First-principles data

Within scalar-relativistic PBE0, the isolated neutral Se–Mo diatomic system (lowest electronic state found, head-on collision, by centre-of-mass energy) (remark: not checked against measurements) is found to have a distance of closest approach (at 1000 eV) of 0.626 Å and a distance of closest approach (at 3000 eV) of 0.4514 Å. the isolated neutral B–Ne diatomic system (lowest electronic state found, head-on collision, by centre-of-mass energy) was studied in scalar-relativistic ωB97M-V (remark: not checked against measurements), where its distance of closest approach (at 1000 eV) equals 0.2222 Å and its distance of closest approach (at 3000 eV) equals 0.1202 Å. the isolated neutral Ir–Pt diatomic system (lowest electronic state found, head-on collision, by centre-of-mass energy) was studied in scalar-relativistic MP2 (remark: not checked against measurements; lacks spin-orbit coupling, which matters here), where its distance of closest approach (at 30 eV) equals 1.468 Å, its distance of closest approach (at 100 eV) equals 1.236 Å and its distance of closest approach (at 300 eV) equals 1.012 Å. an isolated pair of neutral F and Kr atoms (lowest electronic state found, head-on collision, by centre-of-mass energy) was studied in scalar-relativistic r2SCAN (remark: not checked against measurements), where its distance of closest approach (at 1 eV) equals 1.800 Å, its distance of closest approach (at 3 eV) equals 1.609 Å, its distance of closest approach (at 10 eV) equals 1.346 Å, its distance of closest approach (at 30 eV) equals 1.101 Å, its distance of closest approach (at 100 eV) equals 0.861 Å and its distance of closest approach (at 300 eV) equals 0.654 Å. Within scalar-relativistic LDA, an isolated pair of neutral Mg and Al atoms (lowest electronic state found, head-on collision, by centre-of-mass energy) (remark: not checked against measurements) is found to have a distance of closest approach (at 1 eV) of 2.064 Å, a distance of closest approach (at 3 eV) of 1.841 Å, a distance of closest approach (at 10 eV) of 1.461 Å, a distance of closest approach (at 30 eV) of 1.093 Å, a distance of closest approach (at 100 eV) of 0.798 Å and a distance of closest approach (at 300 eV) of 0.584 Å. an isolated pair of neutral Fe and Ir atoms (lowest electronic state found, head-on collision, by centre-of-mass energy) was studied in scalar-relativistic Hartree-Fock (remark: not checked against measurements; lacks spin-orbit coupling, which matters here), where its distance of closest approach (at 3 eV) equals 1.912 Å, its distance of closest approach (at 10 eV) equals 1.630 Å, its distance of closest approach (at 30 eV) equals 1.348 Å and its distance of closest approach (at 100 eV) equals 1.075 Å. Within scalar-relativistic ωB97M-V, the isolated neutral V–In diatomic system (lowest electronic state found, head-on collision, by centre-of-mass energy) (remark: not checked against measurements) is found to have a distance of closest approach (at 1000 eV) of 0.606 Å and a distance of closest approach (at 3000 eV) of 0.4224 Å. Within scalar-relativistic MP2, the isolated neutral Rh–Cs diatomic system (lowest electronic state found, head-on collision, by centre-of-mass energy) (remark: not checked against measurements) is found to have a distance of closest approach (at 30 eV) of 1.460 Å, a distance of closest approach (at 100 eV) of 1.214 Å, a distance of closest approach (at 1000 eV) of 0.721 Å and a distance of closest approach (at 3000 eV) of 0.521 Å. the isolated neutral B–Ni diatomic system (lowest electronic state found, head-on collision, by centre-of-mass energy) was studied in scalar-relativistic LDA (remark: not checked against measurements), where its distance of closest approach (at 1 eV) equals 1.171 Å, its distance of closest approach (at 3 eV) equals 1.125 Å, its distance of closest approach (at 10 eV) equals 1.015 Å, its distance of closest approach (at 30 eV) equals 0.861 Å, its distance of closest approach (at 100 eV) equals 0.672 Å and its distance of closest approach (at 300 eV) equals 0.4993 Å. Within scalar-relativistic Hartree-Fock, the isolated neutral K–Kr diatomic system (lowest electronic state found, head-on collision, by centre-of-mass energy) (remark: not checked against measurements) is found to have a distance of closest approach (at 1000 eV) of 0.543 Å and a distance of closest approach (at 3000 eV) of 0.3699 Å. an isolated pair of neutral Mn and Ta atoms (lowest electronic state found, head-on collision, by centre-of-mass energy) was studied in scalar-relativistic LDA (remark: not checked against measurements), where its distance of closest approach (at 300 eV) equals 0.831 Å, its distance of closest approach (at 1000 eV) equals 0.629 Å and its distance of closest approach (at 3000 eV) equals 0.4558 Å. the isolated neutral Mn–Pb diatomic system (lowest electronic state found, head-on collision, by centre-of-mass energy) was studied in scalar-relativistic MP2 (remark: not checked against measurements), where its distance of closest approach (at 300 eV) equals 0.897 Å. an isolated pair of neutral Sr and Hf atoms (lowest electronic state found, head-on collision, by centre-of-mass energy) was studied in scalar-relativistic ωB97M-V (remark: not checked against measurements), where its distance of closest approach (at 300 eV) equals 0.936 Å, its distance of closest approach (at 1000 eV) equals 0.689 Å and its distance of closest approach (at 3000 eV) equals 0.510 Å. the isolated neutral S–Xe diatomic system (lowest electronic state found, head-on collision, by centre-of-mass energy) was studied in scalar-relativistic CCSD(T) (remark: not checked against measurements), where its distance of closest approach (at 1 eV) equals 2.234 Å, its distance of closest approach (at 3 eV) equals 1.957 Å, its distance of closest approach (at 10 eV) equals 1.695 Å, its distance of closest approach (at 30 eV) equals 1.441 Å, its distance of closest approach (at 100 eV) equals 1.137 Å and its distance of closest approach (at 300 eV) equals 0.845 Å. an isolated pair of neutral Ar and La atoms (lowest electronic state found, head-on collision, by centre-of-mass energy) was studied in scalar-relativistic PBE0 (remark: not checked against measurements), where its distance of closest approach (at 1000 eV) equals 0.598 Å and its distance of closest approach (at 3000 eV) equals 0.4092 Å. an isolated pair of neutral H and Au atoms (lowest electronic state found, head-on collision, by centre-of-mass energy) was studied in scalar-relativistic MP2 (remark: not checked against measurements), where its distance of closest approach (at 1000 eV) equals 0.2259 Å and its distance of closest approach (at 3000 eV) equals 0.1319 Å. Within scalar-relativistic ωB97M-V, the isolated neutral Ga–Os diatomic system (lowest electronic state found, head-on collision, by centre-of-mass energy) (remark: not checked against measurements) is found to have a distance of closest approach (at 300 eV) of 0.886 Å, a distance of closest approach (at 1000 eV) of 0.663 Å and a distance of closest approach (at 3000 eV) of 0.4896 Å. the isolated neutral Al–P diatomic system (lowest electronic state found, head-on collision, by centre-of-mass energy) was studied in scalar-relativistic CCSD(T) (remark: not checked against measurements), where its distance of closest approach (at 1 eV) equals 1.684 Å, its distance of closest approach (at 3 eV) equals 1.587 Å, its distance of closest approach (at 10 eV) equals 1.399 Å, its distance of closest approach (at 30 eV) equals 1.144 Å, its distance of closest approach (at 100 eV) equals 0.833 Å and its distance of closest approach (at 300 eV) equals 0.605 Å. the isolated neutral Mo–Ir diatomic system (lowest electronic state found, head-on collision, by centre-of-mass energy) was studied in scalar-relativistic PBE0 (remark: not checked against measurements; lacks spin-orbit coupling, which matters here), where its distance of closest approach (at 1 eV) equals 1.716 Å, its distance of closest approach (at 3 eV) equals 1.664 Å, its distance of closest approach (at 10 eV) equals 1.548 Å, its distance of closest approach (at 30 eV) equals 1.386 Å and its distance of closest approach (at 100 eV) equals 1.167 Å. the isolated neutral B–Ar diatomic system (lowest electronic state found, head-on collision, by centre-of-mass energy) was studied in scalar-relativistic r2SCAN (remark: not checked against measurements), where its distance of closest approach (at 1000 eV) equals 0.2952 Å and its distance of closest approach (at 3000 eV) equals 0.167 Å. Within scalar-relativistic LDA, the isolated neutral Kr–Ta diatomic system (lowest electronic state found, head-on collision, by centre-of-mass energy) (remark: not checked against measurements; lacks spin-orbit coupling, which matters here) is found to have a distance of closest approach (at 1 eV) of 2.214 Å, a distance of closest approach (at 3 eV) of 2.007 Å, a distance of closest approach (at 10 eV) of 1.742 Å, a distance of closest approach (at 30 eV) of 1.475 Å and a distance of closest approach (at 100 eV) of 1.179 Å. Within scalar-relativistic LDA, the isolated neutral Ar–Rb diatomic system (lowest electronic state found, head-on collision, by centre-of-mass energy) (remark: not checked against measurements) is found to have a distance of closest approach (at 1000 eV) of 0.539 Å and a distance of closest approach (at 3000 eV) of 0.3656 Å. the isolated neutral Co–Br diatomic system (lowest electronic state found, head-on collision, by centre-of-mass energy) was studied in scalar-relativistic Hartree-Fock (remark: not checked against measurements), where its distance of closest approach (at 1 eV) equals 1.827 Å, its distance of closest approach (at 3 eV) equals 1.732 Å, its distance of closest approach (at 10 eV) equals 1.539 Å, its distance of closest approach (at 30 eV) equals 1.293 Å, its distance of closest approach (at 100 eV) equals 1.019 Å and its distance of closest approach (at 300 eV) equals 0.797 Å. Within scalar-relativistic LDA, an isolated pair of neutral K and Mo atoms (lowest electronic state found, head-on collision, by centre-of-mass energy) (remark: not checked against measurements) is found to have a distance of closest approach (at 1 eV) of 2.121 Å, a distance of closest approach (at 3 eV) of 1.880 Å, a distance of closest approach (at 10 eV) of 1.593 Å, a distance of closest approach (at 30 eV) of 1.334 Å, a distance of closest approach (at 100 eV) of 1.043 Å and a distance of closest approach (at 300 eV) of 0.806 Å. Within scalar-relativistic ωB97M-V, an isolated pair of neutral Mo and Ta atoms (lowest electronic state found, head-on collision, by centre-of-mass energy) (remark: not checked against measurements) is found to have a distance of closest approach (at 300 eV) of 0.933 Å, a distance of closest approach (at 1000 eV) of 0.706 Å and a distance of closest approach (at 3000 eV) of 0.521 Å. the isolated neutral Li–Cu diatomic system (lowest electronic state found, head-on collision, by centre-of-mass energy) was studied in scalar-relativistic ωB97M-V (remark: not checked against measurements), where its distance of closest approach (at 1000 eV) equals 0.2633 Å and its distance of closest approach (at 3000 eV) equals 0.1554 Å. Within scalar-relativistic Hartree-Fock, a free pair of neutral molybdenum atoms (lowest electronic state found, head-on collision, by centre-of-mass energy) (remark: not checked against measurements) is found to have a distance of closest approach (at 3000 eV) of 0.4761 Å. Within scalar-relativistic ωB97M-V, the isolated neutral Co–Pb diatomic system (lowest electronic state found, head-on collision, by centre-of-mass energy) (remark: not checked against measurements; lacks spin-orbit coupling, which matters here) is found to have a distance of closest approach (at 1 eV) of 1.978 Å, a distance of closest approach (at 3 eV) of 1.861 Å, a distance of closest approach (at 10 eV) of 1.662 Å, a distance of closest approach (at 30 eV) of 1.425 Å and a distance of closest approach (at 100 eV) of 1.147 Å. Within scalar-relativistic r2SCAN, the isolated neutral Si–Sn diatomic system (lowest electronic state found, head-on collision, by centre-of-mass energy) (remark: not checked against measurements) is found to have a distance of closest approach (at 1 eV) of 1.841 Å, a distance of closest approach (at 3 eV) of 1.745 Å, a distance of closest approach (at 10 eV) of 1.550 Å, a distance of closest approach (at 30 eV) of 1.306 Å, a distance of closest approach (at 100 eV) of 1.021 Å and a distance of closest approach (at 300 eV) of 0.791 Å. an isolated pair of neutral Re atoms (lowest electronic state found, head-on collision, by centre-of-mass energy) was studied in scalar-relativistic PBE0 (remark: not checked against measurements), where its distance of closest approach (at 300 eV) equals 0.984 Å, its distance of closest approach (at 1000 eV) equals 0.761 Å and its distance of closest approach (at 3000 eV) equals 0.580 Å. Within scalar-relativistic MP2, the isolated neutral K–W diatomic system (lowest electronic state found, head-on collision, by centre-of-mass energy) (remark: not checked against measurements) is found to have a distance of closest approach (at 300 eV) of 0.840 Å and a distance of closest approach (at 1000 eV) of 0.605 Å. the isolated neutral Y–Te diatomic system (lowest electronic state found, head-on collision, by centre-of-mass energy) was studied in scalar-relativistic r2SCAN (remark: not checked against measurements), where its distance of closest approach (at 1 eV) equals 2.045 Å, its distance of closest approach (at 3 eV) equals 1.973 Å, its distance of closest approach (at 10 eV) equals 1.809 Å, its distance of closest approach (at 30 eV) equals 1.563 Å, its distance of closest approach (at 100 eV) equals 1.241 Å and its distance of closest approach (at 300 eV) equals 0.957 Å.